Calculated properties

The (100) surface of BaZnOS (Pca21, #29) (12.5 Å film) was studied in PBEsol, where its calculated energy band gap equals 1.93 eV. As measured, bulk BaZnOS (orthorhombic) has a band gap of 3.9 eV. The (100) surface of Y2RhSn (P21/m, #11) (5.8 Å film) was studied in HSE06, where its calculated energy band gap equals 0.00 eV. Pd3Pb (R-3m) was studied in LDA, where its calculated energy band gap equals 0.00 eV. Within HISS, a (001) film of BaNiGe (about 8 Å thick (on the ordered crystal's own axes), with Sn for the outermost Ge) is found to have a calculated energy band gap of 0.00 eV.